{"formula": "SiFI(ads) → SiI(ads) + F(ads) on Ni-terminated δ-Ni2Si(100) (axes b < a < c)", "xc": "r2SCAN+rVV10//rev-vdW-DF2", "remark": "the same calculation in rev-vdW-DF2 missed its lab check; an adsorbate has partly split", "activation barrier relative to the adsorbed reactant [eV]": 1.39}
{"formula": "reaction Ir(CH2CHCHCH2)(Cp)* → Ir(Cp)* + CH2CHCHCH2* on Ir(111)", "xc": "r2SCAN+rVV10//rev-vdW-DF2", "remark": "the same calculation in rev-vdW-DF2 missed its lab check; only an estimate, as no saddle converged", "activation barrier relative to the adsorbed reactant [eV]": 0.45, "apparent activation barrier, referenced to the gas-phase reactant [eV]": -0.89}
{"formula": "the reaction Al(CH3CH(CH2)CH3)Br* → Al(CH3CH(CH2)CH3)* + Br* on Al-terminated Al3Ta(110)", "xc": "RPBE//rev-vdW-DF2", "activation barrier relative to the adsorbed reactant [eV]": 0.33}
{"formula": "reaction Rh(EtCp)(chd)* → Rh(cyclo[C(CHCH3)CHCHCHCH])(chd)* + H* on Rh(111)", "case": "chd: 1,3-cyclohexadiene", "xc": "RPBE//rev-vdW-DF2", "remark": "the reactant is unbound in this method, so this means little", "activation barrier relative to the adsorbed reactant [eV]": 0.55}
{"formula": "the reaction AlH3(N(CH3)3)* → AlH2(N(CH3)3)* + H* on Al-terminated RuAl(100) precovered with 22.3 Ru per nm²", "case": "1.07 nm² cell", "xc": "optB88-vdW//rev-vdW-DF2", "remark": "the same calculation in rev-vdW-DF2 missed its lab check on clean surfaces' barriers; a bond is so stretched that an adsorbate may be little more than its pieces; the program warned about an electronic state; a pose with a barely broken bond is lower; an adsorbed state may be short-lived; it may split as it lands; the layer is metastable", "activation barrier relative to the adsorbed reactant [eV]": 0.11}
{"formula": "the reaction Ti(CH3CH(CH2)CH3)I3* → Ti(CH3C(CH2)CH3)I3* + H* on Al-terminated Al3Ti(110)", "xc": "rev-vdW-DF2", "remark": "this method missed its lab check; further bonds break past the saddle", "activation barrier relative to the adsorbed reactant [eV]": 1.17}
{"formula": "decomposition of surface-bound SiHCH3 to surface-bound CH3 and SiH on silicon-terminated NbSi2(10-12)", "xc": "r2SCAN+rVV10//rev-vdW-DF2", "remark": "the same calculation in rev-vdW-DF2 missed its lab check", "activation barrier relative to the adsorbed reactant [eV]": 1.16}
{"formula": "Cl loss from TiCl4* to form TiCl3* and Cl* on the Si-terminated (111) facet of C54-type TiSi2 already bearing 17.6 Ti adatoms per nm²", "case": "periodic surface cell of 1.36 square nanometres", "xc": "rev-vdW-DF2", "remark": "this method missed its lab check on clean surfaces' barriers; it may split as it lands; the program warned about an electronic state", "activation barrier relative to the adsorbed reactant [eV]": 0.19}
{"formula": "dissociation of adsorbed Al(N(CH3)2)I into Al(N(CH3)2)* and I* on Al-terminated γ-TiAl(110)", "xc": "r2SCAN+rVV10//rev-vdW-DF2", "remark": "the same calculation in rev-vdW-DF2 missed its lab check; the saddle has no imaginary mode on a rigid slab; the slab's lower magnetic state isn't used; the top lies below the separated reactants or products", "activation barrier relative to the adsorbed reactant [eV]": 0.80}
{"formula": "dissociation of adsorbed 1,3-cyclohexadiene into adsorbed cyclo[CH2CHCHCHCHCH] and adsorbed H on Mo(110)", "case": "chd: 1,3-cyclohexadiene", "xc": "r2SCAN+rVV10//rev-vdW-DF2", "remark": "the same calculation in rev-vdW-DF2 missed its lab check", "activation barrier relative to the adsorbed reactant [eV]": 0.27, "apparent activation barrier, referenced to the gas-phase reactant [eV]": -2.77}
{"formula": "CH2OH* → CHOH* + H* on the Si-terminated tetragonal MoSi2(112) surface", "xc": "rev-vdW-DF2", "remark": "this method missed its lab check; the barrier may be too low, as DFT didn't follow the whole path", "activation barrier relative to the adsorbed reactant [eV]": 1.42}
{"formula": "reaction Al(C2H5)(EtCp)* → Al(C2H5)* + (EtCp)* on Al/Ir-terminated IrAl(110)", "xc": "optB88-vdW//rev-vdW-DF2", "remark": "the same calculation in rev-vdW-DF2 missed its lab check", "activation barrier relative to the adsorbed reactant [eV]": 0.35}
{"formula": "the reaction MoO(HCl)N* → MoON* + HCl* on Mo/N-terminated β-Mo2N(001)", "xc": "r2SCAN+rVV10//rev-vdW-DF2", "remark": "the same calculation in rev-vdW-DF2 missed its lab check", "activation barrier relative to the adsorbed reactant [eV]": 0.56}
{"formula": "H-elimination step cyclo[C(CH2CH3)(O)CCCHCH]* → cyclo[C(CH2CH3)(O)CCCCH]* + H* on an Ru(10-15) slab", "xc": "RPBE//rev-vdW-DF2", "activation barrier relative to the adsorbed reactant [eV]": 0.82}
{"formula": "CFO(ads) → CO(ads) + F(ads) on the Co(0001) surface", "xc": "optB88-vdW//rev-vdW-DF2", "remark": "the same calculation in rev-vdW-DF2 missed its lab check", "activation barrier relative to the adsorbed reactant [eV]": 0.23}
{"formula": "cyclo[C(CH3)(SiH3)CHCHCHCH]* → MeCp* + SiH3* on Si-terminated PtSi(011) (b < a < c)", "xc": "optB88-vdW//rev-vdW-DF2", "remark": "the same calculation in rev-vdW-DF2 missed its lab check", "activation barrier relative to the adsorbed reactant [eV]": 1.28, "apparent activation barrier, referenced to the gas-phase reactant [eV]": -0.52}
{"formula": "the reaction H2O* → OH* + H* on N-terminated ε-TaN(10-11)", "xc": "optB88-vdW//rev-vdW-DF2", "remark": "the same calculation in rev-vdW-DF2 missed its lab check", "activation barrier relative to the adsorbed reactant [eV]": 0.19, "apparent activation barrier, referenced to the gas-phase reactant [eV]": -1.12}
{"formula": "the reaction TiCpNCl3* → TiCpNCl2* + Cl* on N/Ti-terminated TiN(100)", "xc": "optB88-vdW//rev-vdW-DF2", "remark": "the same calculation in rev-vdW-DF2 missed its lab check", "activation barrier relative to the adsorbed reactant [eV]": 0.44}
{"formula": "scission of surface-bound SiH2CH2CHCH2 into surface-bound CH2CHCH2 and SiH2 on the Ni/Si termination of NiSi(111)", "xc": "RPBE//rev-vdW-DF2", "activation barrier relative to the adsorbed reactant [eV]": 1.03}
{"formula": "CH3NC(CH3)NCH2* → CH3NC(CH3)NCH* + H* on Al/Rh-terminated RhAl(110)", "xc": "RPBE//rev-vdW-DF2", "activation barrier relative to the adsorbed reactant [eV]": 0.74, "apparent activation barrier, referenced to the gas-phase reactant [eV]": -0.40}
{"formula": "AlClI2* → AlI2* + Cl* on Al/Co-terminated CoAl(110)", "xc": "rev-vdW-DF2", "remark": "this method missed its lab check; an adsorbate has partly split", "activation barrier relative to the adsorbed reactant [eV]": 1.04}
{"formula": "reaction Cu(CH3N(CH3)CH2C(CH3)O)(dmap)* → Cu(dmap)* + CH3N(CH3)CH2C(CH3)O* on Al-terminated θ-CuAl2(001)", "case": "dmap: 1-dimethylamino-2-propoxide", "xc": "optB88-vdW//rev-vdW-DF2", "remark": "the same calculation in rev-vdW-DF2 missed its lab check; a bond is so stretched that an adsorbate may be little more than its pieces; an earlier saddle may be higher", "activation barrier relative to the adsorbed reactant [eV]": 0.51}
{"formula": "SiClF* → SiCl* + F* on the Si-terminated tetragonal WSi2(112) surface", "xc": "rev-vdW-DF2", "remark": "this method missed its lab check", "activation barrier relative to the adsorbed reactant [eV]": 0.74}
{"formula": "the reaction SiBr3* → SiBr2* + Br* on W(110)", "xc": "rev-vdW-DF2", "remark": "this method missed its lab check; a reactant or product has no intact minimum; further bonds break past the saddle", "activation barrier relative to the adsorbed reactant [eV]": 0.01}
{"formula": "SiHN(CH3)2* → SiN(CH3)2* + H* on Ru/Si-terminated RuSi(110) with the CsCl structure", "xc": "rev-vdW-DF2", "remark": "this method missed its lab check", "activation barrier relative to the adsorbed reactant [eV]": 0.40}
{"formula": "the reaction SiClN(CH3)2* → N(CH3)2* + SiCl* on Si-terminated ZrSi2(021) (axes c < a < b)", "xc": "optB88-vdW//rev-vdW-DF2", "remark": "the same calculation in rev-vdW-DF2 missed its lab check", "activation barrier relative to the adsorbed reactant [eV]": 0.41}
{"formula": "the reaction SiH* → H* + Si* on Co/Si-terminated CoSi(100)", "xc": "RPBE//rev-vdW-DF2", "activation barrier relative to the adsorbed reactant [eV]": 0.02}
{"formula": "CH2C(CH)N(ads) → CHC(CH)N(ads) + H(ads) on Si-terminated CoSi2(111)", "xc": "optB88-vdW//rev-vdW-DF2", "remark": "the same calculation in rev-vdW-DF2 missed its lab check", "activation barrier relative to the adsorbed reactant [eV]": 1.17}